First-principles data

1. low-density amorphous InGaZnO4 (4.75 g/cm³), O atom (bonded to 2 In, 1 Ga and 1 Zn; 2.87 Å from the defect) at an O vacancy holding one H (charge -1; as H on metal; the missing O was bonded to 2 In, 1 Ga and 1 Zn; nearest metals Zn at 2.1 Å, Ga at 2.2 Å, In at 2.6 Å, Ga at 3.2 Å and In at 3.2 Å): DFT (r2SCAN) (remark: such values missed their lab check; a learned potential made the glass; it may ionize in a larger cell; metals trap two of the electrons, and in HSE06 such forms are almost never as stable as charge +1; includes a lasting rearrangement of the glass) oxygen-17 quadrupolar coupling C_Q 2.89 MHz, EFG asymmetry parameter η 0.53
2. the reaction SiCl2* → SiCl* + Cl* on Mo(110): RPBE//rev-vdW-DF2 (remark: not checked against measurements) reaction energy relative to isolated adsorbed species, without coadsorbate interactions -1.46 eV
3. the gas-phase dissociative ionization e⁻ + SiH2(NMe2)2 → SiH(NMe2)2⁺ + H + 2 e⁻: PBE0-D3(BJ)//ωB97X-D3(BJ) (remark: not checked against measurements) 0 K thermochemical limit for the reaction 9.22 eV
4. clean tungsten (110) surface, trimethoxy(propyl)silane adsorbed, 1.13 nm² cell: transition-state theory on optB88-vdW//r2SCAN+rVV10 (remark: not checked against measurements; the adsorbed molecule has a nearly broken bond) Arrhenius activation energy for molecular desorption (250 °C) 1.95 eV, log10(k_des/s⁻¹) for molecular desorption at 150 °C -1.5, log10(k_des/s⁻¹) for molecular desorption at 250 °C 3.0, log10(k_des/s⁻¹) for molecular desorption at 350 °C 6.0, log10(k_des/s⁻¹) for molecular desorption at 450 °C 8.1
5. wurtzite GaN with 16.7% Mg and 16.7% Ti on the cation sublattice, stress-free, one quasi-random Ga32Mg8Ti8N48 cell: hybrid DFT (HSE06) (remark: not checked against measurements) thickness-mode electromechanical coupling coefficient kt² 3.5 %
6. GaN, complex of the N vacancy and Mg at the Ga position, charge +1, spin 1/2, about Cs symmetry, nucleus: Ga with 4 N at 1.93 to 1.98 Å, 3.06 Å from the atom with the most spin, mean of 2 alike, the lower in isotropic coupling's size of 2 such: r2SCAN on HSE06 geometries (remark: this charge is never the stable one) ⁶⁹Ga quadrupole coupling constant 10.7 MHz, site spin magnetisation (Voronoi-cell integration) 0.004 electrons
7. otherwise hydrogen-terminated Si(111) surface, reaction Si2H6(g) → SiH3* + SiH3* (dissociative adsorption) at two neighbouring top atoms (bare Si and bare Si), 1.15 nm² cell: HSE06-D3(BJ)//r2SCAN+rVV10 (remark: r2SCAN+rVV10 missed its lab check on barriers) activation energy with respect to the adsorbed reactant 0.62 eV, relative energy of the transition state (zero = separated reactants) 0.09 eV, reverse activation barrier E_a(rev) 3.13 eV, overall reaction barrier, maximum energy rise from any state to a subsequent state 0.62 eV
8. the gas-phase dissociative electron attachment e⁻ + HfF(OH)3 → Hf(OH)3⁻ + F: B2GP-PLYP-D3(BJ)//ωB97X-D3(BJ) (remark: not checked against measurements) 0 K thermochemical limit for the reaction 6.46 eV